Calculated properties

ZnHfO3 (R-3c), holes by r2SCAN with spin–orbit coupling → thermoelectric power at 300 K and a carrier density of 1e+18 cm⁻³ 650 μV/K, thermoelectric power at 300 K and a carrier density of 1e+19 cm⁻³ 452 μV/K, thermoelectric power at 300 K and a carrier density of 1e+20 cm⁻³ 256 μV/K, thermoelectric power at 300 K and a carrier density of 1e+21 cm⁻³ 94 μV/K
ScAgSn (P-62m) by HSE06 with spin–orbit coupling → intrinsic Seebeck coefficient along the a axis at 300 K -6 μV/K, intrinsic Seebeck coefficient along the a axis at 600 K 2 μV/K, intrinsic Seebeck coefficient along the a axis at 900 K 16 μV/K, intrinsic c-axis thermopower at 300 K -26 μV/K, intrinsic c-axis thermopower at 600 K -30 μV/K, intrinsic c-axis thermopower at 900 K -21 μV/K
AgCuHgSiS4 (I-4) by r2SCAN with spin–orbit coupling (remark: The undoped crystal's own electrons and holes change the coefficient by 10 μV/K or more up to 10¹⁸ per cm³ at 600 K and up to 10¹⁹ at 900 K, and the second set's often at heavier doping and lower temperature too. Those values, of which some even have their sign reversed, hang on the gap, and on giving electrons and holes the same relaxation time. r2SCAN usually makes a gap too narrow. HSE06 gives these bands a gap of 1.45 eV) → number density of carriers of each sign without doping at 600 K 1.5e+17 cm⁻³, number density of carriers of each sign without doping at 900 K 2.4e+18 cm⁻³
ThPtSn (F-43m) by r2SCAN → average on-site harmonic force constant for thorium 177 N/m, average on-site harmonic force constant for platinum 88 N/m, average on-site harmonic force constant for tin 110 N/m
BaYCuS3 (Cmcm), at 300 K by r2SCAN → median vg (heat carriers, highest-κ direction) 1.9 km s⁻¹, median heat-carrier lifetime in the most thermally conductive direction 8.1 ps
Ca4Mg4Fe3H22 (P-43m), electrons by r2SCAN with spin–orbit coupling → thermoelectric power at 600 K and a carrier density of 1e+18 cm⁻³ -593 μV/K, thermoelectric power at 600 K and a carrier density of 1e+19 cm⁻³ -396 μV/K, thermoelectric power at 600 K and a carrier density of 1e+20 cm⁻³ -214 μV/K, thermoelectric power at 600 K and a carrier density of 1e+21 cm⁻³ -106 μV/K
SrAu2S4 (I41/a) by HSE06 → high-frequency dielectric constant ε∞ 7.96, index of refraction (n) 2.82, refractive index anisotropy (Δn) 0.602, normal-incidence reflectance below the band gap 0.227, electronic polarizability volume 26.5 Å³ per formula unit
BiGaRuO6 (P42nm) by r2SCAN → root-mean-square displacement of Bi along one axis at 298 K 0.058 Å, root-mean-square displacement of Ga along one axis at 298 K 0.064 Å, root-mean-square displacement of Ru along one axis at 298 K 0.051 Å, root-mean-square displacement of O along one axis at 298 K 0.077 Å
lanthanum orthotellurate (P212121) by r2SCAN (remark: signs depend on the cell's orientation) → second-harmonic generation coefficient d14 -0.17 pm/V
chalcopyrite cadmium tin phosphide (I-42d), electrons by r2SCAN with spin–orbit coupling → thermoelectric power at 600 K and a carrier density of 1e+18 cm⁻³ -270 μV/K, thermoelectric power at 600 K and a carrier density of 1e+19 cm⁻³ -111 μV/K
Sc2GaVO6 (R3) by r2SCAN+U → maximum phonon frequency 698 cm^-1, frequency of the highest longitudinal optical (LO) mode at the Γ point 698 cm^-1, mean phonon frequency 367 cm^-1, Debye temperature from the mean phonon frequency 704 K, maximum phonon gap width Δω_max 0 cm^-1, ZPE 68.3 meV atom⁻¹
SrSe2 (I4/mcm), holes by r2SCAN with spin–orbit coupling (remark: The undoped crystal's own electrons and holes change the coefficient by 10 μV/K or more up to 10¹⁸ per cm³ at 900 K, and the second set's often at heavier doping and lower temperature too. Those values hang on the gap, and on giving electrons and holes the same relaxation time. r2SCAN usually makes a gap too narrow. HSE06 gives these bands a gap of 1.47 eV) → maximum power factor divided by relaxation time at 300 K 4.2 ×10¹⁰ W/(m K² s), maximum power factor divided by relaxation time at 600 K 12 ×10¹⁰ W/(m K² s), maximum power factor divided by relaxation time at 900 K 24 ×10¹⁰ W/(m K² s)